First-principles data

fcc Cu(111) / Rh2Si-terminated MnP-type RhSi(101) junction, from bottom to top, interface supercell of 20:4 surface cells, strain no more than 1.8%, close-packed rows 10° off those of the crystal before / PBEsol (remark: the same calculation in r2SCAN missed its lab check; an idealized interface) / interfacial work of adhesion, RhSi overlayer on Cu: 2.89 J/m^2
c-Si, C_{Si}–Crᵢ, defect charge 0, Cs point symmetry / r2SCAN (remark: further local modes may be missing) / mean C–Si distance over 3 neighbors of the defect C atom in a 64-site cell with one k-point: 1.945 angstrom / total spin magnetic moment: 4 μ_B
short-circuited TaC(111)/wz-GaN(0001)/TaC(111) heterostructure with each electrode terminated by its C plane, 8 cation planes thick, rock-salt TaC strained to fit the film, single domain, planes counted from the interface that the polarization points away from / r2SCAN+rVV10 (remark: not checked against measurements; an interface reacted) / out-of-plane polar cation–anion displacement in cation layer 1: 2.21 angstrom / out-of-plane polar cation–anion displacement in cation layer 2: 0.65 angstrom / out-of-plane polar cation–anion displacement in cation layer 3: 0.65 angstrom / out-of-plane polar cation–anion displacement in cation layer 4: 0.65 angstrom / out-of-plane polar cation–anion displacement in cation layer 5: 0.65 angstrom / out-of-plane polar cation–anion displacement in cation layer 6: 0.65 angstrom
Mg in place of Ga at the 180° domain wall on (10-10) in wurtzite GaN, the zigzag inversion boundary IDB*, charge -1, one defect per 99 Å² of wall, wall moving held flat / PBEsol on r2SCAN+rVV10 geometries (remark: not checked against measurements; uncorrected for its images' field, which can attract the wall) / barrier to the wall stepping through the defect in the more favorable direction: 3.247 eV / energy barrier for the domain wall to step through the defect in the harder direction: 3.431 eV / overall migration barrier of the domain wall past the defect in the easier direction: 3.416 eV / Ea for domain-wall motion past the defect (overall, hard direction): 3.431 eV
alpha-quartz GeO₂ (P3₁21, trigonal), Al_{Ge}, most stable configuration of each charge state / HSE06 (remark: the supercell may bias an open shell's anisotropy; not checked against measurements) / rate of change of formation energy with (001) in-plane biaxial tensile strain at charge 0: -20 meV/% / dE_f/dε for uniaxial stress ∥ [100] (ε > 0 in tension, q = 0, min. over orientations): -15 meV/% / strain sensitivity of the defect formation energy under [100] uniaxial tensile stress, signed maximum over orientations (q = 0): 2 meV/%
layer of H adatoms on the (110) surface of RhAl with mixed Al-Rh termination, 1.01 nm² of surface per periodic cell / RPBE//rev-vdW-DF2 (remark: not checked against measurements) / adlayer formation energy per adsorbate at 15.8/nm², with gas-phase H₂ as the reference state: -0.13 eV / adlayer formation energy per adsorbate at 17.8/nm², with gas-phase H₂ as the reference state: -0.04 eV / adlayer formation energy per adsorbate at 21.8/nm², with gas-phase H₂ as the reference state: 0.09 eV / adlayer formation energy per adsorbate at 23.7/nm², with gas-phase H₂ as the reference state: 0.15 eV
the reaction MoO(NH)(OH)Cl2* → MoO(NH)Cl2* + OH* on Mo/N-terminated β-Mo2N(001) / optB88-vdW//rev-vdW-DF2 (remark: this method puts whole depositions too far uphill) / ΔE of reaction with adsorbates at infinite separation: -0.34 eV
strontium-doped Hf₀.₅Zr₀.₅O₂ in the polar Pca2_1 phase, Sr on 6.25% of cation sites with compensating V_O on 3.12% of O sites, (001) thin film under -2% biaxial strain, one quasirandom Hf₁₅Zr₁₅Sr₂O₆₂ supercell / LDA (remark: not checked against measurements) / calculated bandgap energy (counting any defect levels): 3.59 eV